Calculated properties

* rhombohedral YOF (R-3m), substitutional bismuth on the yttrium site: hybrid DFT (HSE06) (remark: a further charge may be stable; the carriers may be the host's own; a charge may not be stable) highest stable charge q 2 e
* monoclinic HfO2, complex of substitutional tantalum on the hafnium site and substitutional magnesium on the hafnium site, in its lowest form at each charge: DD-r²SCAN (remark: the supercell may bias an open shell's anisotropy; not checked against measurements) lowest principal elastic dipole moment at charge -2 and E_F = E_v (positive sign: defect expands the lattice) -6.5 eV, intermediate principal value of the elastic dipole tensor (positive = expansive) for charge state -2, Fermi level at the VBM -1.1 eV, P_max(q = -2, E_F = E_VBM), largest eigenvalue of the elastic dipole tensor (positive = expansion) 6.2 eV
* perovskite SrZrO3 with 1 La for Sr and 1 Na for Sr in 8 formula units, lowest arrangement found, stress-free, space group Pm: r²SCAN+rVV10 (remark: not checked against measurements) average distance from Zr to its bonded neighbors 2.097 Å, smallest nearest-neighbor distance around Zr 2.061 Å, effective number of neighbours coordinating zirconium 6, largest deviation of Zr from its ideal lattice site 0.07 Å, largest deviation of O from its ideal lattice site 0.54 Å
* the reaction C2H6* → 2 CH3* on Al-terminated D023-ZrAl3(110): r²SCAN+rVV10//rev-vdW-DF2 (remark: not checked against measurements) reaction energy relative to isolated adsorbed species, without coadsorbate interactions 0.03 eV
* tellurobismuthite (Bi2Te3), substitutional barium on the bismuth site: hybrid DFT (HSE06) (remark: spin-orbit coupling matters here, and is left out; a charge may not be stable; this method missed its lab check) ε(+1/−1) − E_v 0.03 eV, E_c − ε(+1/−1) 0.83 eV
* Si at the Σ3 (111)[1-10] symmetric tilt grain boundary in bcc Ta, most stable site, one solute atom per 0.76 nm²: DFT (r2SCAN) shortest Si–Ta interatomic distance involving the solute 2.54 Å, Bader charge on the Si solute atom -1.29 e, V_Vor(Si solute) 15.6 Å3
* aqueous conversion of [Fe(C3H2O4)(OH)(H2O)3]⁻ (octahedral, quintet, ligand bound by 2 carboxyl O) to [Fe(C3H2O4)(OH)(H2O)2]⁻ (trigonal bipyramidal, quintet, ligand bound by 2 carboxyl O), balanced by liquid water; ligand, in any protonation state: malonate: ωB97M-V/SMD//B3LYP-D4 with 12 explicit outer waters and a learned potential's vibrations (remark: not checked against measurements; unsure by about 10 kJ/mol) ΔG⦵ at 25 °C 7.0 kJ mol⁻¹
* first transition state in the aqueous cleavage of the Si-Si bond of Si(OH)3-Si(GeH3)3 (a cluster model of SiGe) by F⁻, 3 further explicit waters, etchant at 1 mol/L, associative path; at this point: Si-F forms: B3LYP-D4/C-PCM distance between the central Si and the leaving Si 2.340 Å, modulus of the imaginary frequency ω_i 132 cm-1, d(Si–F) of the forming bond 2.160 Å, attack angle relative to the bond to the leaving group 78 °
* pyridine adsorbed on fluorinated monoclinic ZrO2(001), with 7.5 bridging F per nm², coverage 0.93 per nm², intact: r²SCAN+rVV10 (remark: not checked against measurements) adsorption energy, defined as E(adsorbate/surface) − E(surface) − E(free adsorbate) -1.53 eV
* ZrCp(NMe2)3 adsorbed on bare β-Ga2O3(010), coverage 0.73 per nm², intact: r²SCAN+rVV10 (remark: not checked against measurements; the surface is metastable, as it has a lower form; a bond of the surface opens) adsorption energy, defined as E(adsorbate/surface) − E(surface) − E(free adsorbate) -4.70 eV
* gas-phase dissociation ScCl2(NHtBu) → ScCl2 + NHtBu: PBE0-D3(BJ)//ωB97X-D3(BJ) (remark: not checked against measurements) bond strength (BDE, 0 K) 4.17 eV
* amorphous InGaO_x (In/Ga = 1/5), Ga atom (bonded to 4 O; 3.44 Å from the defect) (the higher in shift of 2 such) at an O vacancy with one H 2.2 Å away (charge -1; as H on metal; the missing O was bonded to 3 Ga; the metals nearest to the vacant site are Ga at 1.5 Å, Ga at 1.6 Å, Ga at 2.2 Å, In at 3.2 Å and Ga at 3.4 Å): DFT (r2SCAN) (remark: not checked against measurements; a learned potential made the glass; metals trap two of the electrons, and in HSE06 such forms are almost never as stable as charge +1; without the cell's charged background, about 0.2 eV higher per unit of positive charge; with the core hole its sign may differ) initial-state chemical shift of the Ga 1s binding energy from its mean in the defect-free film 0.21 eV, Ga 1s binding energy shift in the initial-state approximation, relative to the same atom without the defect -0.04 eV
* O vacancy near the interface of amorphous HfO2 on one-layer WSe2, 5.2 Å into the amorphous HfO2 from interface 1, at a site bonded to 4 Hf: HSE06+D3(BJ) (remark: one site in one model; a metastable level; this method missed its lab check) ε(+1/0) − E_VBM (monolayer WSe2) 1.16 eV, E_C − ε(+1/0) for monolayer WSe2 0.59 eV, +1/0 trap level above the valence band edge of amorphous HfO2 3.50 eV, depth of the (+1/0) defect level below the conduction band edge of amorphous HfO2 2.05 eV
* α-Al2O3 (R-3c), Mg on Al's site next to Zr on Al's site, in its lowest form at each charge: hybrid DFT (HSE06) (remark: not checked against measurements) trace of the relaxation volume tensor for q = -1, E_F at the VBM 16.8 Å3, ΔV_rel (q = -1, E_F = E_C) 8.6 Å3
* antipolar orthorhombic (Pbca) HfO2 with La on 12.5% of the cation sites and compensating vacancies on 3.12% of the O sites, clamped to the polar phase's (001) plane at +2% biaxial strain, in its own lowest orientation, one quasi-random Hf28La4O62 cell: DFT-LDA (remark: not checked against measurements) shortest pseudocubic lattice parameter 4.951 Å, middle pseudocubic lattice parameter 5.150 Å, longest pseudocubic lattice constant 5.315 Å
* interstitial O at the Σ7 (321)[-111] symmetric tilt grain boundary in bcc W, one O atom per 0.38 nm² of boundary, pulled along its normal at 0 K with the lateral lattice held, 60-site bicrystal 5.5 Å across at its narrowest with boundaries 13 Å apart, strain counted from the clean bicrystal's length, tension positive: DFT (r2SCAN) (remark: not fully relaxed) normal traction at 15% strain 16.2 GPa, normal traction at 18% strain 16.4 GPa
* AlN, complex of an interstitial hydrogen atom and substitutional zinc on the aluminum site, net spin 0 μB at charge 0 and 1 μB at charge -1, in a metastable form at charge 0: DFT (r2SCAN) (remark: one charge is never the lowest (negative U); this method missed its lab check) ε(0/−1) − E_v 4.56 eV, E_c − ε(0/−1) 0.35 eV
* a 5-atom Re cluster on monolayer MoSe2, unreacted with the surface: r²SCAN+rVV10 (remark: this method missed its lab check) total energy difference, heaped or upright configuration minus flat-lying configuration -1.91 eV
* In-Ga-Zn oxide (amorphous, 3:2:1 metal atomic ratio), O atom (bonded to 1 In and 2 Ga; 2.50 Å from the defect) at an O vacancy (charge +2; the missing O was bonded to 1 In and 2 Ga; nearest metals In at 1.9 Å, Ga at 2.2 Å, Ga at 2.7 Å, Ga at 3.4 Å and Ga at 3.5 Å): DFT (r2SCAN) (remark: such values missed their lab check; a learned potential made the glass; includes a lasting rearrangement of the glass) ¹⁷O quadrupole coupling constant (C_Q) 5.02 MHz, asymmetry parameter η of the electric field gradient tensor 0.62
* AlCl* → Al* + Cl* bond scission on Al/Rh-terminated RhAl (110) pre-covered with 8.9 O nm⁻², 1.01 nm² cell: r²SCAN+rVV10//rev-vdW-DF2 (remark: the same calculation in rev-vdW-DF2 missed its lab check on clean surfaces' barriers; the saddle has no imaginary mode on a rigid slab; the surface itself rearranges; the layer rearranges into a higher form than its reference, and a lower one may exist; may include a further rebuilding of the surface; any barrier to entering the layer is left out) E_TS − E(gas-phase reactant) -3.64 eV
* rutile SnO2, substitutional carbon on the oxygen site, net spin 1 μB at charge +3 and 0 μB at charge +2: hybrid DFT (HSE06) (remark: it has rearranged away from the named sites; the same atoms are lower as another defect; one vibration describes it poorly; such barriers missed their lab check, and real ones can be far lower) hole capture barrier E_b (classical, CCD, initial charge state q = +2) 0.03 eV
* six-coordinate site of α-AlF3(01-12), reaction Al* + 3 F* + 2 HNMe2(g) → Al vacancy + AlF(NMe2)2(g) + 2 HF(g) at a top Al atom (originally bonded to 6 F), 1.92 nm² cell: RPBE//r²SCAN+rVV10 (remark: r2SCAN+rVV10 missed its lab check on which materials etch) overall reaction energy, normalised to the number of atoms removed 5.42 eV
* gaseous BFBr, name: bromofluoroboron: G0W0@ωB97X-D3(BJ)//ωB97X-D3(BJ) (remark: not checked against measurements) binding energy of occupied level 1, counted from the highest, with levels of like energy grouped 9.4 eV, binding energy of occupied level 2, counted from the highest, with levels of like energy grouped 11.8 eV, binding energy of occupied level 3, counted from the highest, with levels of like energy grouped 12.0 eV, binding energy of occupied level 4, counted from the highest, with levels of like energy grouped 12.0 eV, binding energy of occupied level 5, counted from the highest, with levels of like energy grouped 14.7 eV, binding energy of occupied level 6, counted from the highest, with levels of like energy grouped 15.4 eV
* a-InGaZnO4, reaction In-O + NH3 → In-NH2 + H-O of one molecule with one In-O bond, at one 2.13 Å bond picked as typical, with the attacked In bonded to 5 O, and the leaving O to 1 Ga, 2 Zn and 1 In at angles of 110°, 114° and 116° to the bond: r²SCAN+rVV10 (remark: barely checked against measurements; a learned potential made the glass; other bonds change too; probably about 0.2 eV too low, to judge by coupled cluster on molecules; the search is unsure in glasses with a metal; includes the molecule's move from another atom, where it may react more easily) transition-state energy above the molecule's lowest state beside the bond 2.06 eV